Q: What does r2SCAN+rVV10 give for PmTaBr8 in P-1 (remark: 4f levels left out)?
A: The computed smallest direct gap is 2.25 eV.